| formula | system | functional | remark | decadic logarithm of the unimolecular rate constant (s⁻¹) for reaction of the adsorbed complex at 400 °C |
|---|---|---|---|---|
| (101) surface of α-cristobalite SiO$_{2}$ with 4.9 Q³ silanols per nm² | reaction O-Al(iBu)2* + H2O → O-Al(iBu)(OH)* + isobutane (co-reactant's ligand exchange; following O-H* + Al(iBu)3 → O-Al(iBu)2* + isobutane; the grafted Al is bonded to one O and one OH of the surface), 1.63 nm² supercell | transition-state theory on RPBE//r2SCAN+rVV10 | r2SCAN+rVV10 missed its lab check on barriers | 7.8 |